Formula	System	Functional	Remark	O 1s XPS binding energy shift (initial-state approximation) referenced to the mean of all O sites in the defect-free film [eV]	Initial-state O 1s core-level binding energy shift relative to the same atom in the defect-free structure [eV]
amorphous InGaZnO4 of low density (4.75 g/cm³)	O atom (bonded to 1 In, 1 Ga and 1 Zn; 3.21 Å from the defect) at an O vacancy holding one H (charge -1; as H on metal; the missing O was bonded to 1 In and 2 Ga; nearest metals Ga at 1.6 Å, Ga at 1.8 Å, In at 2.3 Å, Zn at 3.2 Å and Zn at 3.2 Å)	DFT-r2SCAN	not checked against measurements; a learned potential made the glass; metals trap two of the electrons, and in HSE06 such forms are almost never as stable as charge +1; without the cell's charged background, about 0.2 eV higher per unit of positive charge; with the core hole its sign may differ	-0.08	-0.06